Calculated properties

the aqueous conversion of [Cu(HS)(H2O)] (linear, singlet) to [Cu(HS)(H2O)2] (T-shaped, singlet) (balanced by liquid water; ligand, in any protonation state: sulfide) was studied in r²SCAN-D4/SMD//B3LYP-D4 with no outer waters (remark: not checked against measurements), where its change in standard Gibbs free energy at 25 °C equals 2.9 kJ/mol.
the aqueous conversion of [Mn(NO3)(H2O)5]⁺ (octahedral, sextet, ligand bound by 1 O) to [Mn(NO3)(H2O)4]⁺ (octahedral, sextet, ligand bound by 2 O) (balanced by liquid water; ligand, in any protonation state: nitrate) was studied in ωB97M-V/SMD//B3LYP-D4 with 12 explicit outer waters and a learned potential's vibrations (remark: not checked against measurements; unsure by about 10 kJ/mol), where its change in standard Gibbs free energy at 25 °C equals 3.0 kJ/mol.
Within LC-ωPBE-D3(BJ)/SMD//B3LYP-D4 with no outer waters, the aqueous conversion of [Fe(OH)2(H2O)3] (distorted trigonal bipyramidal, quintet) to [Fe(OH)2(H2O)] (trigonal planar, quintet) (any H2O consumed or released counted as liquid water) (remark: not checked against measurements) is found to have a change in standard Gibbs free energy at 25 °C of 7.2 kJ/mol.
the aqueous conversion of [Bi(SO4)(H2O)6]⁺ (capped trigonal prismatic, singlet, ligand bound by 1 sulfuryl O) to [Bi(SO4)(H2O)6]⁺ (square antiprismatic, singlet, ligand bound by 2 sulfuryl O) (ligand, in any protonation state: sulfate) was studied in ωB97M-V/SMD//B3LYP-D4 with no outer waters (remark: not checked against measurements), where its change in standard Gibbs free energy at 25 °C equals 0.2 kJ/mol.
Within PBE0-D3(BJ)/SMD//B3LYP-D4 with no outer waters, the aqueous conversion of [Bi(C3H4N2)(OH)(H2O)4]²⁺ (pentagonal pyramidal, singlet, ligand bound by 1 ring N, protonated at ring N) to [Bi(C3H4N2)(OH)(H2O)5]²⁺ (pentagonal bipyramidal, singlet, ligand bound by 1 ring N, protonated at ring N) (balanced by liquid water; ligand, in any protonation state: pyrazole) (remark: not checked against measurements) is found to have a change in standard Gibbs free energy at 25 °C of 3.6 kJ/mol.
Within PBE0-D3(BJ)/SMD//B3LYP-D4 with no outer waters, the aqueous conversion of [Co(CH3S)(H2O)5]⁺ (octahedral, quartet, ligand bound by 1 thiol S) to [Co(CH3S)(H2O)4]⁺ (trigonal bipyramidal, quartet, ligand bound by 1 thiol S) (balanced by liquid water; ligand, in any protonation state: methanethiolate) (remark: not checked against measurements) is found to have a change in standard Gibbs free energy at 25 °C of 0.2 kJ/mol.
Within ωB97M-V/SMD//B3LYP-D4 with no outer waters, the aqueous conversion of [Co(NH3)4(H2O)2]²⁺ (octahedral, quartet) to [Co(NH3)4]²⁺ (tetrahedral, quartet) (any H2O consumed or released counted as liquid water) (remark: not checked against measurements) is found to have a change in standard Gibbs free energy at 25 °C of -1.7 kJ/mol.
the aqueous conversion of [Ce(OH)(H2O)7]²⁺ (dodecahedral, doublet) to [Ce(OH)(H2O)6]²⁺ (pentagonal bipyramidal, doublet) (any H2O consumed or released counted as liquid water) was studied in PBE0-D3(BJ)/SMD//B3LYP-D4 with no outer waters (remark: not checked against measurements), where its change in standard Gibbs free energy at 25 °C equals -3.7 kJ/mol.
the aqueous conversion of [Sc(OH)(H2O)5]²⁺ (octahedral, singlet) to [Sc(OH)(H2O)6]²⁺ (pentagonal bipyramidal, singlet) (any H2O consumed or released counted as liquid water) was studied in ωB97M-V/SMD//B3LYP-D4 with 12 explicit outer waters and a learned potential's vibrations (remark: not checked against measurements; unsure by about 10 kJ/mol), where its change in standard Gibbs free energy at 25 °C equals 14.0 kJ/mol.
Within LC-ωPBE-D3(BJ)/SMD//B3LYP-D4 with no outer waters, the aqueous conversion of [Bi(C2H3N3)(H2O)7]³⁺ (square antiprismatic, singlet, ligand bound by 1 ring N, protonated at ring N) to [Bi(C2H3N3)(H2O)6]³⁺ (pentagonal bipyramidal, singlet, ligand bound by 1 ring N, protonated at ring N) (balanced by liquid water; ligand, in any protonation state: 1,2,4-triazole) (remark: not checked against measurements) is found to have a change in standard Gibbs free energy at 25 °C of 8.6 kJ/mol.
Within ωB97M-V/SMD//B3LYP-D4 with no outer waters, the aqueous conversion of [In(HO2)(OH)(H2O)4]⁺ (octahedral, singlet, ligand bound by 1 O, protonated at O) to [In(HO2)(OH)(H2O)3]⁺ (trigonal bipyramidal, singlet, ligand bound by 1 O, protonated at O) (balanced by liquid water; ligand, in any protonation state: peroxide) (remark: not checked against measurements) is found to have a change in standard Gibbs free energy at 25 °C of 16.2 kJ/mol.
Within PBE0-D3(BJ)/SMD//B3LYP-D4 with no outer waters, the aqueous conversion of [Fe(C2H6NO)(H2O)4]²⁺ (octahedral, sextet, ligand bound by 1 alcohol O and 1 amine N) to [Fe(C2H7NO)(OH)(H2O)3]²⁺ (octahedral, sextet, ligand bound by 1 alcohol OH and 1 amine N, protonated at coordinated alcohol O) (balanced by liquid water; ligand, in any protonation state: ethanolamine) (remark: not checked against measurements) is found to have a change in standard Gibbs free energy at 25 °C of 3.5 kJ/mol.
Within ωB97M-V/SMD//B3LYP-D4 with 12 explicit outer waters and a learned potential's vibrations, the aqueous conversion of [TiF(H2O)5]³⁺ (octahedral, singlet) to [TiF(H2O)6]³⁺ (pentagonal bipyramidal, singlet) (any H2O consumed or released counted as liquid water) (remark: not checked against measurements; unsure by about 10 kJ/mol) is found to have a change in standard Gibbs free energy at 25 °C of 46.0 kJ/mol.
Within ωB97M-V/SMD//B3LYP-D4 with no outer waters, the aqueous conversion of [Fe(C3H11N2)(OH)(H2O)4]³⁺ (octahedral, sextet, ligand bound by 1 amine N, protonated at amine N) to [Fe(C3H11N2)(OH)(H2O)3]³⁺ (trigonal bipyramidal, sextet, ligand bound by 1 amine N, protonated at amine N) (balanced by liquid water; ligand, in any protonation state: 1,3-diaminopropane) (remark: not checked against measurements) is found to have a change in standard Gibbs free energy at 25 °C of 28.5 kJ/mol.
the aqueous conversion of [ReOF5(H2O)] (pentagonal bipyramidal, singlet) to [ReOF5] (octahedral, singlet) (any H2O consumed or released counted as liquid water) was studied in PBE0-D3(BJ)/SMD//B3LYP-D4 with no outer waters (remark: not checked against measurements), where its change in standard Gibbs free energy at 25 °C equals -10.1 kJ/mol.
Within ωB97M-V/SMD//B3LYP-D4 with 12 explicit outer waters and a learned potential's vibrations, the aqueous conversion of [WO(O2)2(OH)2]²⁻ (pentagonal bipyramidal, singlet, ligand bound by 4 O) to [WO2(O2)2]²⁻ (pentagonal pyramidal, singlet, ligand bound by 4 O) (balanced by liquid water; ligand, in any protonation state: peroxide) (remark: not checked against measurements; unsure by about 10 kJ/mol) is found to have a change in standard Gibbs free energy at 25 °C of 38.0 kJ/mol.
Within PBE0-D3(BJ)/SMD//B3LYP-D4 with no outer waters, the aqueous conversion of [ReO2(O2)(OH)(H2O)] (roughly octahedral, singlet, ligand bound by 2 O) to [ReO3(HO2)(H2O)] (trigonal bipyramidal, singlet, ligand bound by 1 O, protonated at O) (balanced by liquid water; ligand, in any protonation state: peroxide) (remark: not checked against measurements) is found to have a change in standard Gibbs free energy at 25 °C of 4.2 kJ/mol.
Within PBE0-D3(BJ)/SMD//B3LYP-D4 with no outer waters, the aqueous conversion of [Ta(CH4N2O)(OH)5] (octahedral, singlet, ligand bound by 1 carbonyl O) to [TaO(CH4N2O)(OH)3] (trigonal bipyramidal, singlet, ligand bound by 1 carbonyl O) (balanced by liquid water; ligand, in any protonation state: urea) (remark: not checked against measurements) is found to have a change in standard Gibbs free energy at 25 °C of 3.2 kJ/mol.
Within ωB97M-V/SMD//B3LYP-D4 with 12 explicit outer waters and a learned potential's vibrations, the aqueous conversion of [MoO3(C2H3O2)(OH)]²⁻ (trigonal bipyramidal, singlet, ligand bound by 1 carboxyl O) to [MoO3(C2H3O2)(OH)(H2O)]²⁻ (octahedral, singlet, ligand bound by 1 carboxyl O) (balanced by liquid water; ligand, in any protonation state: acetate) (remark: not checked against measurements; unsure by about 10 kJ/mol; a species often fell apart among outer waters) is found to have a change in standard Gibbs free energy at 25 °C of 9.0 kJ/mol.
Within PBE0-D3(BJ)/SMD//B3LYP-D4 with no outer waters, the aqueous conversion of [Zn(H3SiO4)2(H2O)3] (trigonal bipyramidal, singlet, ligand bound by 2 O, protonated at O ×6) to [Zn(H3SiO4)2(H2O)4] (octahedral, singlet, ligand bound by 2 O, protonated at O ×6) (balanced by liquid water; ligand, in any protonation state: silicate) (remark: not checked against measurements) is found to have a change in standard Gibbs free energy at 25 °C of 9.5 kJ/mol.
Within ωB97M-V/SMD//B3LYP-D4 with 12 explicit outer waters and a learned potential's vibrations, the aqueous conversion of C6H9NO6 (singlet, protonated at amine N and carboxyl O ×2) to C6H9NO6 (singlet, closed by a hydrogen bond from an acidic OH to another of its oxygens, protonated at carboxyl O ×3) (ligand, in any protonation state: nitrilotriacetate) (remark: not checked against measurements; unsure by about 10 kJ/mol; a structure keeps a stray imaginary mode) is found to have a change in standard Gibbs free energy at 25 °C of 10.0 kJ/mol.
the aqueous conversion of [Ti(C4H6NO4)(OH)3(H2O)] (distorted octahedral, singlet, ligand bound by 1 amine N and 1 carboxyl O, protonated at carboxyl O) to [Ti(C4H5NO4)(OH)2(H2O)] (octahedral, singlet, ligand bound by 1 amine N and 2 carboxyl O) (balanced by liquid water; ligand, in any protonation state: L-aspartate) was studied in PBE0-D3(BJ)/SMD//B3LYP-D4 with no outer waters (remark: not checked against measurements), where its change in standard Gibbs free energy at 25 °C equals -20.0 kJ/mol.
Within PBE0-D3(BJ)/SMD//B3LYP-D4 with no outer waters, the aqueous conversion of [CoCl4(OH)]²⁻ (trigonal bipyramidal, quintet) to [CoCl4(OH)(H2O)]²⁻ (octahedral, quintet) (any H2O consumed or released counted as liquid water) (remark: not checked against measurements) is found to have a change in standard Gibbs free energy at 25 °C of 26.4 kJ/mol.
the aqueous conversion of [Cu(CHN4)(H2O)2] (T-shaped, singlet, ligand bound by 1 ring N) to [Cu(CHN4)(H2O)] (linear, singlet, ligand bound by 1 ring N) (balanced by liquid water; ligand, in any protonation state: tetrazolate) was studied in LC-ωPBE-D3(BJ)/SMD//B3LYP-D4 with no outer waters (remark: not checked against measurements; a structure keeps a stray imaginary mode), where its change in standard Gibbs free energy at 25 °C equals -8.5 kJ/mol.
the aqueous conversion of [Fe(OH)3(H2O)3] (distorted octahedral, sextet) to [Fe(OH)3(H2O)2] (trigonal bipyramidal, sextet) (any H2O consumed or released counted as liquid water) was studied in ωB97M-V/SMD//B3LYP-D4 with no outer waters (remark: not checked against measurements), where its change in standard Gibbs free energy at 25 °C equals -10.3 kJ/mol.
Within PBE0-D3(BJ)/SMD//B3LYP-D4 with no outer waters, the aqueous conversion of [Fe(C2H3O2)(H2O)5]⁺ (octahedral, quintet, ligand bound by 1 carboxyl O) to [Fe(C2H3O2)(H2O)4]⁺ (octahedral, quintet, ligand bound by 2 carboxyl O) (balanced by liquid water; ligand, in any protonation state: acetate) (remark: not checked against measurements) is found to have a change in standard Gibbs free energy at 25 °C of 0.8 kJ/mol.
the aqueous conversion of [Mn(C3H4N2)(H2O)5]²⁺ (octahedral, sextet, ligand bound by 1 ring N, protonated at ring N) to [Mn(C3H4N2)(H2O)6]²⁺ (pentagonal bipyramidal, sextet, ligand bound by 1 ring N, protonated at ring N) (balanced by liquid water; ligand, in any protonation state: imidazole) was studied in r²SCAN-D4/SMD//B3LYP-D4 with no outer waters (remark: not checked against measurements), where its change in standard Gibbs free energy at 25 °C equals 12.8 kJ/mol.
Within PBE0-D3(BJ)/SMD//B3LYP-D4 with no outer waters, the aqueous conversion of [WO(O2)(OH)2(H2O)2] (distorted pentagonal bipyramidal, singlet, ligand bound by 2 O) to [WO(O2)(OH)2] (square pyramidal, singlet, ligand bound by 2 O) (balanced by liquid water; ligand, in any protonation state: peroxide) (remark: not checked against measurements) is found to have a change in standard Gibbs free energy at 25 °C of -0.8 kJ/mol.
the aqueous conversion of [Cd(C5H7O2)(H2O)5]⁺ (pentagonal bipyramidal, singlet, ligand bound by 2 carbonyl O) to [Cd(C5H7O2)(H2O)3]⁺ (trigonal bipyramidal, singlet, ligand bound by 2 carbonyl O) (balanced by liquid water; ligand, in any protonation state: acetylacetonate) was studied in PBE0-D3(BJ)/SMD//B3LYP-D4 with no outer waters (remark: not checked against measurements), where its change in standard Gibbs free energy at 25 °C equals -17.2 kJ/mol.
Within LC-ωPBE-D3(BJ)/SMD//B3LYP-D4 with no outer waters, the aqueous conversion of [Bi(C3H4N2)(H2O)7]³⁺ (dodecahedral, singlet, ligand bound by 1 ring N, protonated at ring N) to [Bi(C3H4N2)(H2O)6]³⁺ (pentagonal bipyramidal, singlet, ligand bound by 1 ring N, protonated at ring N) (balanced by liquid water; ligand, in any protonation state: imidazole) (remark: not checked against measurements) is found to have a change in standard Gibbs free energy at 25 °C of 2.5 kJ/mol.
Within PBE0-D3(BJ)/SMD//B3LYP-D4 with no outer waters, the aqueous conversion of [In(C4H3O4)(OH)(H2O)4]⁺ (octahedral, singlet, ligand bound by 1 carboxyl O, protonated at carboxyl O) to [In(C4H3O4)(OH)(H2O)5]⁺ (pentagonal bipyramidal, singlet, ligand bound by 1 carboxyl O, protonated at carboxyl O) (balanced by liquid water; ligand, in any protonation state: maleate) (remark: not checked against measurements) is found to have a change in standard Gibbs free energy at 25 °C of 19.1 kJ/mol.
the aqueous conversion of [Mg(C2H4NO2)(H2O)4]⁺ (octahedral, singlet, ligand bound by 1 amine N and 1 carboxyl O) to [Mg(C2H4NO2)(H2O)5]⁺ (octahedral, singlet, ligand bound by 1 carboxyl O) (balanced by liquid water; ligand, in any protonation state: glycinate) was studied in PBE0-D3(BJ)/SMD//B3LYP-D4 with no outer waters (remark: not checked against measurements), where its change in standard Gibbs free energy at 25 °C equals 19.4 kJ/mol.